First-principles data

Within rev-vdW-DF2, the surface dissociation step SiCl2CH3* + * → SiClCH3* + Cl* on Co/Si-terminated CoSi(100) (remark: this method missed its lab check) is found to have an activation barrier from the adsorbed reactant of 0.14 eV.
Within r2SCAN+rVV10, the reaction O-H* + SiH3Me → O-SiH2Me* + H2 (SiH3Me = methylsilane) on methylated amorphous SiO2 with 2.8 Si-CH3/nm² and 1.4 OH/nm² (model of SiOCH) (in-plane cell area 1.45 nm²) (remark: not checked against measurements; one patch of a glass that a learned potential made; the slab may have a lower form) is found to have a reaction energy (from the separated reactants to the adsorbed products) of -1.21 eV, a reaction energy (from the separated reactants to the separated products) of -1.17 eV and a desorption energy of the gaseous product of 0.04 eV.
the gas-phase dissociative ionization e⁻ + ZnF(NH2) → Zn(NH2)⁺ + F + 2 e⁻ was studied in CCSD(T)//ωB97X-D3(BJ) (remark: not checked against measurements), where its thermochemical threshold energy at 0 K equals 13.44 eV.
Within r2SCAN+rVV10, Sn-doped orthorhombic Pbcn HfO2 with 3.12% of cation sites doped (zero stress, one Hf31SnO64 special quasirandom structure (SQS)) is found to have a volume per cation site of 36.40 Å³.